DFT results

Formula, Case, Method, Remark, Length of the shortest aluminum–nitrogen bond [Å], d_max(Al–N) [Å], Interatomic distance of the Al-N bond (substrate to adsorbate) [Å]
clean (10-10)-oriented AlN surface, "surface Al atom (bonded to 3 N, and to N of the adsorbate; 0.1 Å above the adsorbate-free surface's top heavy atom; one of 2 alike) beside intact adsorbed Hf(NMe2)4, coverage 0.59 per nm²", r2SCAN+rVV10, "partly dissociated, with a bond stretched by over 18%", 1.80, 1.90, 1.97